Calculated properties

formula & case & theory & remark & result \\
\hline
a-InGaZnO$_{4}$ (6.9 OH/nm²) & reaction O-H* + HfCp(NMe2)3 → O-Hf(NMe2)3* + CpH (HfCp(NMe2)3 = (cyclopentadienyl)tris(dimethylamido)hafnium), 1.16 nm² cell, gas at 10 Pa & transition-state theory on optB88-vdW//r2SCAN+rVV10 & r2SCAN+rVV10 missed its lab check on sticking probabilities; a higher saddle may lie on the way; crowded by its periodic images; one patch of a glass that a learned potential made; the slab has a lower form & Arrhenius activation energy referenced to the adsorbed state at 250 °C 0.67 eV; log10(k/s⁻¹) from the adsorbed state at 250 °C 8.3; log10 of the reverse rate constant in s⁻¹ at 250 °C 7.1; log10 of the reactive sticking coefficient at 250 °C 0.0 \\
pristine Cu(111) & reaction Ru(EtCp)2 → C14H17Ru* + H* (by C-H scission; Ru(EtCp)2 = bis(ethylcyclopentadienyl)ruthenium) at a full inhibitor layer of isopropanol (bound by iPrOH → C3H7O* + ½ H2; 3.4 per nm²), 1.48 nm² cell, gas at 10 Pa & transition-state theory on r2SCAN+rVV10 & not checked against measurements; the inhibitors move aside, over an unknown barrier; with estimated vibrations & Arrhenius activation energy referenced to the adsorbed state at 250 °C 1.73 eV; log10 of the pre-exponential factor for the reaction from the adsorbed state in s⁻¹ at 250 °C 13.9; log10(k/s⁻¹) from the adsorbed state at 250 °C -2.8; log10 of the reverse rate constant in s⁻¹ at 250 °C 6.5; log10 of the reactive sticking coefficient at 250 °C -16.1 \\